First-principles data

compound, system, method, remark, result
Ir(CH2CHCH2)3* → Ir(CH2CHCH2)2* + CH2CHCH2* on Ir(100), -, r²SCAN+rVV10//rev-vdW-DF2, the same calculation in rev-vdW-DF2 missed its lab check, activation barrier from the adsorbed reactant 0.63 eV; energy of the transition state relative to the gas-phase reactant -1.58 eV
iridium cluster (n = 2) on a bare monoclinic-phase WO3(001) substrate, "most stable structure located, not reacted with the substrate", rev-vdW-DF2, the same calculation in r2SCAN+rVV10 missed its lab check; an atom lies within the surface, binding energy per atom against isolated adatoms (positive if bound) 0.35 eV; energy to detach one atom as an isolated adatom 0.70 eV; energy per atom relative to the bulk metal 3.32 eV; binding energy per atom against free atoms (positive if bound) 4.39 eV